## La4SbTe2S (P2/m)
r²SCAN+rVV10 results
DOS at EF with SOC: 0.49 per eV per atom